DFT results

r²SCAN+rVV10 gives bis(acetylacetonato)dioxomolybdenum adsorbed on bare W(110) slab (surface cell area 1.48 nm²) (remark: the adsorbed molecule has a nearly broken bond) a shortest O–W distance between the molecule and the surface (O in the molecule, W in the surface) of 2.01 Å, a shortest C–W distance between the molecule and the surface (C in the molecule, W in the surface) of 2.33 Å, a shortest Mo–W distance between the molecule and the surface (Mo in the molecule, W in the surface) of 3.12 Å, a maximum relative elongation of the molecule's Mo–O bonds on adsorption of 24 % and a Bader net charge of the adsorbate of -2.50 e.